First-principles data

monoclinic IrNi2La8 (C2/m, no. 12) by DFT (r2SCAN) => Drude plasma energy ħΩ_p 2.19 eV, root mean square (RMS) electron velocity on the Fermi surface 2.59 ×10⁵ m/s, ρ_0λ product 28.3 ×10⁻¹⁶ Ω m², ω_p,min 1.91 eV, maximum plasma frequency 2.33 eV, product of bulk resistivity and mean free path (ρ_0λ) along the optimal axis 25.3 ×10⁻¹⁶ Ω m²
monoclinic BePbSiO4 (Cm, no. 8) by DFT (r2SCAN) => density-of-states mass of conduction electrons 2.0 m_0, effective conduction band density of states (300 K) 7.2e+19 cm^-3, energy separation to the next conduction band 1.99 eV, hole eff. mass 1.6 m_0, hole density-of-states effective mass 7.2 m_0, N_v at 300 K 4.8e+20 cm^-3
Ti3TaFe (C2/m) by DFT (r2SCAN) => minimum Ti–Fe interatomic distance 2.50 angstrom, minimum Ti–Ta interatomic distance 2.82 angstrom
KLiNpCl5 (C2/c) by r²SCAN+rVV10 => minimum Li–Cl interatomic distance 2.35 angstrom, minimum Np–Cl interatomic distance 2.73 angstrom, minimum K–Cl interatomic distance 3.08 angstrom
tetragonal Cd4LaSr3 (P4/mmm, no. 123) by DFT (r2SCAN) => Drude plasma energy ħΩ_p 3.57 eV, root mean square (RMS) electron velocity on the Fermi surface 4.69 ×10⁵ m/s, ρ_0λ product 19.7 ×10⁻¹⁶ Ω m², ω_p,min 2.68 eV, maximum plasma frequency 3.94 eV, product of bulk resistivity and mean free path (ρ_0λ) along the optimal axis 16.8 ×10⁻¹⁶ Ω m²
tetragonal CeRb2Br2Cl4 (I4/mmm, no. 139) by r²SCAN+SOC => valence-band spin splitting 0.00 meV, spin-splitting parameter α of the valence band 0.00 eV Å, spin-orbit-induced spin splitting in the conduction band 0.00 meV, coefficient α of the linear-in-k spin splitting in the conduction band 0.00 eV Å
orthorhombic ZnAgRbTe2 (Cmme, no. 67) by r²SCAN+rVV10 => Rb-site V_zz 2.27 ×10²¹ V/m², asymmetry parameter of the electric field gradient at Rb 0.71, magnitude of C_Q(Rb) 7.34 MHz, Rb NQR frequency ν_NQR (highest line) 3.96 MHz, Ag-site V_zz -19.0 ×10²¹ V/m², asymmetry parameter of the electric field gradient at Ag 0.31
cubic ZrRu2Si (Fm-3m, no. 225) by DFT (r2SCAN) => formation energy from the elements -0.79 eV/atom